LDA gives InB₂P₂Sb (space group P3m1) (at the lattice parameters of GaB₂P₂Sb) a calculated bandgap of 0.0 eV.
GW (G₀W₀@HSE06) predicts that Cu₄Zn₂SiGeSe₅S₃ (space group P1) has a calculated bandgap of 1.8 eV.
HSE06 predicts that RbKAuAs (space group Amm2) has a calculated bandgap of 1.5 eV.
B3LYP gives NaGaGeSe₄ (space group I4̄) a calculated bandgap of 3.0 eV.